Simulation summary

[binary-encounter-Bethe (BEB) theory on Hartree-Fock orbitals with an ωB97M-V threshold] gaseous RhOBr, name: bromooxorhodium (remark: not checked against measurements; its ionization threshold is unsure; Hartree-Fock's electronic state may differ from DFT's): total electron impact ionisation cross-section at 10 eV = 0.0182 Å², total electron impact ionisation cross-section at 12 eV = 0.565 Å², total electron impact ionisation cross-section at 15 eV = 1.81 Å², total electron impact ionisation cross-section at 20 eV = 4.02 Å², total electron impact ionisation cross-section at 30 eV = 6.94 Å², total electron impact ionisation cross-section at 50 eV = 9.30 Å²
[a collision-limit estimate on CCSD(T)//PBE0-D3(BJ)] the gas-phase reaction Zr(NMe2)3(SMe) → Zr(NMe2)3 + SMe (remark: not checked against measurements): log10 of the upper limit to the high-pressure-limit rate constant (s⁻¹) at 200 °C = -22.7, log10 of the upper limit to the high-pressure-limit rate constant (s⁻¹) at 300 °C = -15.5, log10 of the upper limit to the high-pressure-limit rate constant (s⁻¹) at 400 °C = -10.4
[LDA] hafnium-alloyed rutile TiO2 containing 1 Hf in place of Ti per 8 formula units, epitaxial (110) film fully strained on a SnO2 substrate, monoclinic Cm, parent rutile axes a ≤ b, monodomain, 0 K, strain held fixed (remark: the same calculation in r2SCAN+rVV10 missed its lab check; functionals give different space groups; for one orientation of the dopants; the cell is polar, so this may be a frozen ferroelectric's response; undoped rutile TiO2 comes out much too soft): out-of-plane dielectric constant between fields of ±1 MV/cm = 73.2, change in out-of-plane polarization from 0 to 1 MV/cm = 6.39 μC cm⁻², energy stored per unit volume at a through-thickness field of 1 MV/cm = 2.97 J/cm³
[HSE06 on r2SCAN geometries] an extra Cu atom in amorphous Al3O3N, charge +1, mean over cells (remark: not checked against measurements; a learned potential made the glass): barrier for 10 Å migration out of its deepest site = 2.41 eV
[PBE0-D3(BJ) on r2SCAN+rVV10 geometries] hydrogenated amorphous silicon carbonitride (SiCN:H) with 39% H (modelled as Si36N22C28H54), reaction Si-C + CH3OH → Si-OCH3 + H-C of one molecule with one Si-C bond, lowest found in a search over such bonds (remark: the same calculation in r2SCAN+rVV10 missed its lab check on reaction energies; the glass is a bond-switching model): ΔE_rxn (vs. free molecule + empty glass, negative = favourable) = -2.13 eV
[RPBE] grain-boundary Ti in fcc Cu (Σ13 symmetric tilt, plane (320), axis [001]), segregant areal density 1.45 nm^-2 (remark: the same calculation in r2SCAN missed its lab check): lowest segregation energy E_seg,min with respect to the most stable solute site in bulk Cu (negative if bound) = -0.45 eV
[B2GP-PLYP-D3(BJ)//ωB97X-D3(BJ)] gaseous RhH, name: rhodium monohydride (remark: not checked against measurements; spin-contaminated): vertical IE = 8.55 eV, EA_vert = 0.61 eV, EA (adiabatic) = 0.62 eV, vertical electron detachment energy of the anion = 0.61 eV
[r2SCAN+rVV10] amorphous Si2N2O surface terminated with 1.7 NH2, 3.4 OH and 3.4 NH groups per nm², reaction OH* + aniline → NHPh* + H2O, A = 1.18 nm² per cell (remark: one patch of a glass that a learned potential made; the slab has a lower form): Bader charge of the reacting Si atom at the transition state = 3.20 e, Bader charge of the reacting O atom at the transition state = -1.35 e, Bader charge of the reacting N atom at the transition state = -1.46 e, Bader charge of the reacting H atom at the transition state = 0.62 e